We ran HSE on a substitutional scandium impurity at the hafnium site in orthorhombic HfO2 (Pca21, No. 29) (charge +1, spin 1, about C1 symmetry, nucleus: Hf with 7 O at 2.02 to 2.25 Å, 2.25 Å from the atom with the most spin) (remark: a lower, rearranged state exists; the electron may be partly the host's own) and found that its Voronoi atomic spin population ρ is -0.012 electrons, its N_p↑ − N_p↓ in the atom's PAW sphere is -0.001 electrons and its integrated d spin density inside the atomic PAW sphere is -0.012 electrons.
When a C vacancy near the interface of SiO2 on the polar faces of 4H-SiC (model 3) (6.4 Å into the 4H-SiC from interface 1, the Si face, (0001), of 4H-SiC against SiO2, at a site bonded to 4 Si) is calculated with HISS (remark: one site in one model; the same calculation in HSE06 missed its lab check), the U_eff = E(q+1) + E(q−1) − 2E(q) at q = +1 is 0.11 eV, the U_eff = E(q+1) + E(q−1) − 2E(q) at q = 0 is 1.14 eV and the U_eff = E(q+1) + E(q−1) − 2E(q) at q = -1 is 0.19 eV.
When wurtzite ZnO with Se on 8.33% of the anion sites (stress-free, Zn48O44Se4 cell, lowest unconstrained path found for polarization reversal in 48 formula units) is calculated with r²SCAN (remark: not checked against measurements), the energy barrier for polarization reversal is 61.7 meV per formula unit.
When O_i point defect near the interface of a-HfO2 on a-SiO2 (6.0 Å deep in the amorphous HfO2 measured from interface #1, number of bonds: 2 to O for charge +2 e, 3 to Hf for charge -2 e) is calculated with HSE (remark: one site in one model; this method missed its lab check), the U_eff = E(q+1) + E(q−1) − 2E(q) at q = +1 is 0.07 eV.
When a surface N atom (bonded to 5 Ti, and to Si of the adsorbate; 0.3 Å above the adsorbate-free surface's top heavy atom) beside intact adsorbed SiMe2Cl2 on TiN(100) (clean surface) (adsorbed at a surface density of 0.86 × 10¹⁴ per cm²) is calculated with RPBE ΔSCF on r2SCAN+rVV10 geometries (remark: its lab check passed, but had no case like this; partly dissociated, with a bond stretched by over 18%; at best metastable, as a reacted form is lower), the N 1s binding energy (referenced to the Fermi level, calibrated to one measured line) is 397.51 eV and the N 1s binding energy shift relative to the substrate peak is 0.29 eV.
We ran PBEsol on HSE06 geometries on a substitutional scandium impurity at the lanthanum site in hexagonal La2O3 (charge -1, spin 1/2, about Cs symmetry, nucleus: O with 4 La at 2.32 to 2.43 Å, 2.34 Å from the atom with the most spin, mean of 2 alike) (remark: the cell is far too small for this state) and found that its isotropic ¹⁷O hyperfine constant A_iso is 0.05 MHz, its ¹⁷O anisotropic HFCC A_aniso (A∥ = A_iso + 2A_aniso) is -2.77 MHz, its e²qQ/h for ¹⁷O is 0.79 MHz and its Voronoi atomic spin population ρ is 0.059 electrons.
When the reaction Ni(Me-amd)2* → Ni(Me-amd)* + Me-amd* on Al/Ni-terminated NiAl(110) precovered with 5.5 C2H5 per nm² (1.64 nm² cell, Me-amd: N,N'-dimethylacetamidinate) is calculated with r2SCAN+rVV10//rev-vdW-DF2 (remark: the same calculation in rev-vdW-DF2 missed its lab check on clean surfaces' barriers; the barrier may be far too high, as the path may not begin at the reactant's lowest pose; counts from the reactant's rearranged layer; the top may be too high, as its layer is in a higher form than the reactant's; the search may have missed a lower arrangement of the layer; the barrier may be far too high, as the top wasn't joined to the reactant; getting through the layer probably has a higher barrier; no saddle, as the path falls straight to the products), the apparent barrier along the proposed path, referenced to the gas-phase reactant is -0.31 eV.
When the reaction 1/2 N2(g) → N(surface) on N/Rh(100) with 7.0 N atoms nm⁻² adsorbed on the originally clean surface (1.15 nm² surface cell) is calculated with r2SCAN+rVV10 (remark: this method missed its lab check; its electronic state is in doubt; r2SCAN+rVV10's magnetism here may be an artefact), the mean ΔE_rxn from zero up to this coverage is -0.66 eV and the mean differential reaction energy over the coverage step from 3.5 per nm² to this coverage is -0.61 eV.
When the reaction SiCl3CH3(g) → SiCl2CH3* + Cl* (dissociative adsorption; SiCl2CH3 goes to the C atom and Cl to the Si atom) at two bonded surface atoms (bare Si and bare C) on otherwise hydrogen-covered (11-20) face of 4H-SiC (1.07 nm² supercell) is calculated with r2SCAN+rVV10, the ΔZPE‡ relative to the adsorbed pre-reaction complex is 0.01 eV, the zero-point energy of the transition state relative to that of the isolated reactants is 0.03 eV, the ZPE contribution to the adsorption energy of the intact reactant is 0.02 eV and the ZPE correction to the reaction energy, separated reactants to product is 0.08 eV.
When a substitutional iron impurity at the gallium site neighboring a substitutional calcium impurity at the gallium site in wurtzite GaN (P63mc, No. 186) (charge 0, spin 2, about Cs symmetry, nucleus: Ga with 4 N at 1.92 to 1.96 Å, 3.25 Å from the atom with the most spin, mean of 2 alike) is calculated with r2SCAN on HSE06 geometries (remark: the isotropic part lacks core polarization; in a test radical the isotropic part was over 25% off the all-electron value), the Fermi contact term for ⁶⁹Ga is 17.2 MHz and the ⁶⁹Ga anisotropic hyperfine parameter b (A∥ = a + 2b) is 2.51 MHz.
We ran RPBE on CoAl (Pm-3m) (in shear on (123) along [11-1], other stresses relaxed) (remark: the same calculation in r2SCAN missed its lab check) and found that its ideal shear strength τ_max (first peak of true stress vs. strain) is 15.3 GPa.
When an In atom (neighbours O at 2.08, 2.10, 2.11, 2.21 and 2.22 Å; nearest metal In at 3.31 Å; 2.68 Å from the defect) at interstitial H (charge +1; as a hydroxyl; nearest metals In at 2.7 Å, In at 2.7 Å, In at 2.7 Å, In at 3.2 Å and In at 3.8 Å) in In2O3 in the amorphous phase is calculated with HSE06 ΔSCF on r2SCAN geometries (remark: not checked against measurements; a learned potential made the glass; the structure isn't a minimum in HSE06; without the cell's charged background, about 0.2 eV higher per unit of positive charge), the ΔE_B(In 3d) with respect to the pristine-film In average is 0.42 eV.